Computed values

| Formula | Symmetry | System | Method | Remark | Isotropic hyperfine parameter a for ²⁷Al [MHz] | ²⁷Al anisotropic hyperfine constant b (A∥ = a + 2b) [MHz] |
|---|---|---|---|---|---|---|
| corundum (aluminium oxide) | - | complex formed by silicon at the aluminum position and hafnium at the aluminum position, charge -1, spin 1/2, about C3 symmetry, nucleus: Al with 6 O at 1.78 to 1.99 Å, 3.0 Å from the atom with the most spin, mean of 3 alike | DD-PBE0 on HSE06 geometries | this charge is never the stable one; the isotropic part lacks core polarization | 8.05 | 0.68 |
| wurtzite AlN | P63mc | Hf on Al's site next to Zr on Al's site, charge -1, spin 1/2, about Cs symmetry, nucleus: Al with 4 N at 1.83 to 1.90 Å, 3.22 Å from the atom with the most spin, mean of 2 alike | HSE06 | the isotropic part lacks core polarization | 23.2 | 1.34 |